Computed values

Compound, Space group, Method, Remark, Result, expt.
rock-salt PbTe, Fm-3m, PBEsol, doubtful, ε∞ (isotropic average) 30.39; n∞ (orientational average) 5.512, "electronic permittivity 33 (300 K), refractive index 5.48 (at 18520 nm)"
Cu2BrI, No. 26, PBE, doubtful, ε∞ (isotropic average) 6.139, -